Computed values

## orthorhombic NbPdWZr (Immm, No. 71), uniaxial strain ε = -2% along [010]
DFT-r2SCAN results
remark: without LO-TO splitting
highest phonon wavenumber at q = 0 (without LO–TO splitting): 251 1/cm

## tetragonal Be2S4SeZn3 (I-4m2, No. 119), strained +1.2% in shear between [100] and [001]
DFT-PBEsol results
frequency of the lowest Γ-point optical mode (negative values denote imaginary frequencies): 72.01 1/cm
mean electronic dielectric constant ε_∞: 5.968
isotropically averaged refractive index n(λ → ∞): 2.443